PBEsol on HSE06 geometries predicts that a pair made of a F atom occupying an O lattice site and a H interstitial defect in corundum (Al2O3) (charge +1, spin 1/2, about C1 symmetry, nucleus: O with 4 Al at 1.86 to 1.98 Å and 1 H at 2.05 Å, 2.05 Å from the atom with the most spin) (remark: this charge is never the stable one) has a ¹⁷O A_iso of -26.3 MHz, an axial component of the ¹⁷O hyperfine tensor, (A∥ − A_iso)/2 of -7.73 MHz, a ¹⁷O quadrupole coupling constant of 2.03 MHz and a Voronoi atomic spin population ρ of 0.044 electrons.
r2SCAN on HSE06 geometries gives interstitial O in low quartz (SiO2) (charge -1, spin 1/2, about C1 symmetry, nucleus: O with 2 Si at 1.59 to 1.62 Å, 4.45 Å from the atom with the most spin) (remark: in a test radical the isotropic part was over 25% off the all-electron value) a ¹⁷O A_iso of -10.4 MHz and an axial component of the ¹⁷O hyperfine tensor, (A∥ − A_iso)/2 of -2.73 MHz.
PBEsol on HSE06 geometries predicts that a W interstitial defect in monoclinic HfO2 (P2_1/c, no. 14) (charge +3, spin 1/2, about C1 symmetry, nucleus: O with 3 Hf at 2.12 to 2.40 Å and 1 W at 2.13 Å, 2.13 Å from the atom with the most spin) has a ¹⁷O A_iso of -1.18 MHz, an axial component of the ¹⁷O hyperfine tensor, (A∥ − A_iso)/2 of -4.16 MHz, a ¹⁷O quadrupole coupling constant of -3.83 MHz and a Voronoi atomic spin population ρ of 0.035 electrons.
DD-PBE0 on HSE06 geometries predicts that Zn on In's site in InGaZnO4 (P2/m) (Ga and Zn ordered in rows, charge +1, spin 1, on the In site with 6 O at a mean 2.19 Å, about Cs symmetry, nucleus: O with 2 Zn at 2.06 to 2.09 Å and 2 In at 2.19 to 2.24 Å, with the most spin, mean of 2 alike) has a ¹⁷O A_iso of -13.8 MHz, an axial component of the ¹⁷O hyperfine tensor, (A∥ − A_iso)/2 of -36.6 MHz, a ¹⁷O quadrupole coupling constant of -8.97 MHz and a Voronoi atomic spin population ρ of 0.466 electrons.
DD-PBE0 on HSE06 geometries predicts that a pair made of a H interstitial defect and a H interstitial defect in monoclinic ZrO2 (charge -1, spin 1/2, about C1 symmetry, nucleus: O with 4 Zr at 2.15 to 2.28 Å, 2.16 Å from the atom with the most spin) (remark: this charge is never the stable one) has a ¹⁷O A_iso of 1.00 MHz, an axial component of the ¹⁷O hyperfine tensor, (A∥ − A_iso)/2 of -6.24 MHz, a ¹⁷O quadrupole coupling constant of 0.36 MHz and a Voronoi atomic spin population ρ of 0.070 electrons.